First-principles data

Calculations on W3O8 in Pbam, No. 55 with r2SCAN+U yield a volume of 12.7 Å³ per atom.

With QSGW, we obtain for ZnIn2PbP4 in I-42m, No. 121 a least direct gap by QSGW of 0.94 eV.

With r2SCANh, we obtain for Cu2CdSnTe2S2 in Fmm2 an energy of formation of -0.40 eV per atom.

Calculations on orthorhombic MoRuP with DFT-r2SCAN yield a shear modulus of 124 GPa and a Young's modulus of 324 GPa.

With r2SCAN+rVV10, we obtain for the (10-10) surface of Y5CuPb3 in P63/mcm a work function of 3.99 eV.

Calculations on defect chalcopyrite CdGa2S4 in I-4 with a fit to the RPA's screening (on r2SCAN's bands) yield an inverse range of the screening of 1.25 Å⁻¹.

With the study of a defect in DD-RSH-CAM (with r2SCAN+rVV10's lattice and size correction), we obtain for Vac_{S} in ordered Mg0.25Cd0.75S in P-43m, No. 215 a defect's donor level by DD-RSH-CAM, below the conduction-band bottom of 1.46 eV and a defect's deepest level by DD-RSH-CAM, from the nearer band edge of 1.46 eV.

With DFT-r2SCAN, we obtain for the (001) surface of Zr2AuBe2 in P4/mbm a surface energy of 2.16 J/m².